Simulation summary

Ca4B2O6BrCl (space group P3m1); optB88-vdW; calculated band gap 3.4 eV
1T-PtS$_2$, (10$\bar{1}$0) biaxial strain, ε$_∥$ = +3%, ε$_⊥$ = 0; HSE06+D3; calculated band gap 1.4 eV [experiment: unstrained PtS2 (P-3m1): band gap 0.95 eV (layer-type structure)]
Hg$_5$S$_4$Se (space group Cm); HSE06; calculated band gap 0.2 eV
CaTaO$_3$ (calcium tantalum oxide) (space group Imma); GAM; calculated band gap 0.0 eV
intermetallic Nb$_{10}$MnRe (space group I4/mmm); HSE06; calculated band gap 0.0 eV
Zr$_4$Se$_3$S$_5$ (space group Cm); r²SCAN+D3(BJ); calculated band gap 0.9 eV
Ga$_4$AlN$_5$ (gallium aluminum nitride) (space group I$\bar{4}$m2); optB88-vdW; calculated band gap 1.8 eV [experiment: Al0.2Ga0.8N (alloy, P63mc): optical gap 3.88 eV (film, n-type, on sapphire, from transmission cut-off near 320 nm, nominal composition, optical transmission)]
vacancy-ordered double perovskite Rb2PdCl6 (space group Fm-3m); r²SCAN; calculated band gap 1.4 eV
Ba$_3$SrZn$_2$As$_2$Sb$_2$ (space group Pm); DD-PBE0; calculated band gap 1.0 eV
In2GaTe2Se (space group P-3m1), +3% biaxial strain in the (11-20) plane, other dimensions held; optPBE-vdW; calculated band gap 0.0 eV
CsMnSe$_2$ (cesium manganese selenide) (space group I$\bar{4}$m2); HSE06; calculated band gap 0.0 eV
CsLi2Sb (space group Amm2); CAM-B3LYP; calculated band gap 3.5 eV